{"formula": "CH2NH2 on Co(0001)", "xc": "r2SCAN+rVV10//rev-vdW-DF2", "remark": "the same calculation in rev-vdW-DF2 missed its lab check", "ΔEf (vs. CH4(g), NH3(g), H2(g)) [eV]": 0.68}
{"formula": "Mo/N-terminated β-Mo2N(001) with adsorbed Mo(HBr)(NH2)Br3", "xc": "optB88-vdW//rev-vdW-DF2", "remark": "the same calculation in rev-vdW-DF2 missed its lab check; some starts fell apart, so it may be short-lived", "formation energy referenced to solid Mo and gas-phase HBr, NH3 and H2 [eV]": -6.92}
{"formula": "Al(C2H5)2Cp adsorbed on Al-terminated θ-CuAl2(001)", "xc": "r2SCAN+rVV10//rev-vdW-DF2", "remark": "the same calculation in rev-vdW-DF2 missed its lab check", "formation energy (against Al(C2H5)2Cp(g)) [eV]": -1.34, "E_form (ref. Al(s), CH4(g), H2(g)) [eV]": 8.32}
{"formula": "interstitial H near the interface of orthorhombic Hf0.5Zr0.5O2(100) on amorphous SiO2", "case": "2.7 Å into the amorphous SiO2 from interface 2, bonded to 1 O at charge +1, bonded to 1 Si + 1 Zr at charge -1, Fermi level at the VBM of orthorhombic Hf0.5Zr0.5O2, against H2 molecules", "xc": "HISS", "remark": "one site in one model; not checked against measurements", "formation energy (q = +1) [eV]": -4.94, "formation energy (q = 0) [eV]": 2.26}
{"formula": "Al", "sg": "No. 225", "case": "aluminum divacancy", "xc": "DFT (r2SCAN)", "remark": "this method missed its lab check on diffusion in compounds, but not in pure metals", "formation energy E_f [eV]": 1.45}
{"formula": "interstitial H near the interface of SiO2 on Si(001) (model 2)", "case": "0.1 Å into the Si from interface 2, bonded to 2 Si at charge +1, bonded to 1 Si at charge -1, Fermi level at the VBM of Si, against H2 molecules", "xc": "hybrid DFT (HSE06)", "remark": "one site in one model; not checked against measurements", "formation energy (q = 0) [eV]": 0.93}
{"formula": "IrO on O-precovered Ir(111) (7.8 O/nm²)", "case": "slab cell with a surface area of 1.03 nm²", "xc": "optB88-vdW//rev-vdW-DF2", "remark": "the same calculation in rev-vdW-DF2 missed its lab check on clean surfaces", "E_form (ref. Ir(s), H2O(g), H2(g)) [eV]": 2.40, "E_ads − E_ads(clean surface), positive if weaker [eV]": 1.25}
{"formula": "H_i point defect near the interface of a-SiO2 on a-InGaZnO4", "case": "0.6 Å from interface 2 on the amorphous SiO2 side, bonded to 1 O when charged +1 and to 1 In + 1 Zn when charged -1, EF at the valence-band top of amorphous InGaZnO4, relative to molecular H2", "xc": "hybrid DFT (HSE06)", "remark": "one site in one model; not checked against measurements", "formation energy (q = +1) [eV]": -3.08}
{"formula": "Ti(C6H6) adsorbed on Al-terminated γ-TiAl(110)", "xc": "optB88-vdW//rev-vdW-DF2", "remark": "the same calculation in rev-vdW-DF2 missed its lab check", "E_form (ref. Ti(s), CH4(g), H2(g)) [eV]": 4.45}
{"formula": "SiH3 on Ni/Si-terminated NiSi(111) with preadsorbed Cp (1.3 nm⁻²)", "case": "slab cell with a surface area of 1.54 nm²", "xc": "RPBE//rev-vdW-DF2", "remark": "the same calculation in rev-vdW-DF2 missed its lab check on clean surfaces", "formation energy with SiH4(g) and H2(g) as reference states [eV]": -0.56}
{"formula": "Al(hfac) adsorbed on Rh(211)", "case": "hfac: hexafluoroacetylacetonate", "xc": "r2SCAN+rVV10//rev-vdW-DF2", "remark": "the same calculation in rev-vdW-DF2 missed its lab check; the slab's lower magnetic state isn't used", "ΔE_form, energy zero set by solid Al and H2O, CH4, HF and H2 gases [eV]": 4.94}
{"formula": "(N2)_i in low-density a-InGaZnO4 (ρ = 5.53 g cm⁻³)", "case": "relative to N2 gas with EF at the conduction band minimum, for a void-adjacent site whose q = 0 configuration is molecular N2 with neither N metal-bound", "xc": "HISS", "remark": "a learned potential made the glass; not checked against measurements; without dispersion; one site in one model", "defect formation energy, q = 0 [eV]": 0.04}
{"formula": "CHNH2 on CsCl-structured RuSi(110), mixed Ru/Si termination", "xc": "r2SCAN+rVV10//rev-vdW-DF2", "remark": "the same calculation in rev-vdW-DF2 missed its lab check", "ΔEf (vs. CH4(g), NH3(g), H2(g)) [eV]": 1.36}
{"formula": "CCN on the Al-terminated (110) surface of Al3Ti", "xc": "r2SCAN+rVV10//rev-vdW-DF2", "remark": "the same calculation in rev-vdW-DF2 missed its lab check", "ΔEf (vs. CH4(g), NH3(g), H2(g)) [eV]": 3.32}
{"formula": "HfNI2 adsorbed on Hf/N-terminated HfN(100)", "xc": "RPBE//rev-vdW-DF2", "remark": "the same calculation in rev-vdW-DF2 missed its lab check; the program warned about an electronic state", "formation energy referenced to solid Hf and gas-phase HI, NH3 and H2 [eV]": -4.28}
{"formula": "RuF on SiF-precovered Ru(0001) (7.9 SiF/nm²)", "case": "slab cell with a surface area of 1.02 nm²", "xc": "r2SCAN+rVV10//rev-vdW-DF2", "remark": "the same calculation in rev-vdW-DF2 missed its lab check on clean surfaces; the layer rearranges into a lower form than its reference; the search may have missed a lower arrangement of the layer", "E_form (ref. Ru(s), HF(g), H2(g)) [eV]": 0.61, "E_ads − E_ads(clean surface), positive if weaker [eV]": 0.43}